Computed values

Crystal	System	Method	Remark	Result
the reaction CH3CHCHC* → CH2CHCHC* + H* on Si-terminated NbSi2(10-12)	-	rev-vdW-DF2	-	dTS(C-H), breaking bond 1.72 Å; imaginary frequency of the transition state (magnitude, rigid slab) 524 cm^-1; net Bader charge on the adsorbate in the activated complex -1.93 e; ZPE correction to the forward barrier -0.16 eV
amorphous TiO2 film surface with an areal OH density of 4.1/nm²	inhibitor layer of ethanol (bound by EtOH + OH* → C2H5O* + H2O), 1.46 nm² supercell	rev-vdW-DF2//r2SCAN+rVV10	r2SCAN+rVV10 missed its lab check on layers' densities and losses; one patch of a glass that a learned potential made; sensitive to the site	ΔE_rxn per added molecule, 0 → 0.7 nm⁻² -0.41 eV; ΔE_rxn per added molecule, 0.7 → 1.4 nm⁻² -0.32 eV; ΔE_rxn per added molecule, 1.4 → 2 nm⁻² -0.22 eV; ΔE_rxn per added molecule, 2 → 2.7 nm⁻² -0.02 eV; ΔE_rxn per added molecule, 2.7 → 3.4 nm⁻² -0.03 eV; ΔE_rxn per added molecule, 3.4 → 4.1 nm⁻² 0.12 eV